Calculations on a (112̄0)-oriented ScVB₄ surface [#191] (9.1 Å slab) with HSE06 hybrid DFT yield a calculated Eg of 0.00 eV.
Calculations on a film with its surfaces parallel to the (100) planes of Sc₆CN₂ (about 14 Å thick, orientation given in the ordered crystal's axes, with gallium in place of the outermost scandium) with HSE06 hybrid DFT yield a calculated Eg of 0.00 eV.